Computed values

GGA-PBE predicts that selenium (Se) (Pm-3m) (remark: doubtful: it includes the strain energy of another functional's geometry) has an energy relative to the P3221 phase of 148.5 meV/atom.

GGA-PBEsol predicts that α-quartz SiO2 (P3121) has an energy relative to the P3221 phase of 0.00 meV/atom.

GGA-PBEsol gives alpha-quartz GeO2 (P3121) an energy relative to the P3221 phase of 0.00 meV/atom.